Computed values

HSE12s predicts that tetragonal LaCo2Ag intermetallic [P4/mmm] has a DOS within ~0.2 eV of EF of 0.464 states/eV per atom, a spin polarization ratio near the Fermi energy of -19.20 % and a max. atomic spin moment ms of 1.805 μ_B.

r2SCAN+SOC predicts that orthorhombic Sc2ZrPdCu2Al3 [Amm2] (remark: doubtful: it relaxed to a cell whose proportions differ from the given one's by over 8%) has a DOS within ~0.2 eV of EF of 0.705 states/eV per atom.

OFR2 predicts that L12 TiIr3 (+2% biaxial strain in the (001) plane) has a DOS within ~0.2 eV of EF of 0.691 states/eV per atom, an average electron speed at the Fermi level of 4.774 10⁵ m/s, an energy difference ΔE with respect to the unstrained lattice of 15.71 meV per atom and an average in-plane normal stress (+ tensile, − compressive) of 8.918 GPa.

HSE06 hybrid DFT predicts that orthorhombic La3Zn2Si (lanthanum zinc silicide) [Cmmm] has a DOS within ~0.2 eV of EF of 0.625 states/eV per atom.

r2SCAN+rVV10 gives HfTiMoPd [F-43m] a DOS within ~0.2 eV of EF of 0.399 states/eV per atom and an average electron speed at the Fermi level of 4.024 10⁵ m/s.

HSE06 hybrid DFT predicts that CaPt2Zn3 [P6/mmm] has a DOS within ~0.2 eV of EF of 0.328 states/eV per atom.

r2SCAN meta-GGA predicts that WS [I41md] (on the lattice of NbS) has a DOS within ~0.2 eV of EF of 0.738 states/eV per atom, an average electron speed at the Fermi level of 4.167 10⁵ m/s, a Drude plasma energy ħω_p averaged over directions of 5.283 eV, an intraband plasma frequency ωp (E ∥ ab) of 5.921 eV, a ħω_p,c of 3.687 eV and a (ρλ)_avg over directions of 8.602 10⁻¹⁶ Ω m².

PBEsol+SOC gives trigonal V3S4Se2 [P3m1] a DOS within ~0.2 eV of EF of 0.573 states/eV per atom, a max. atomic spin moment ms of 0.749 μ_B and a magnitude of the largest atomic orbital magnetic moment of 0.008 μ_B.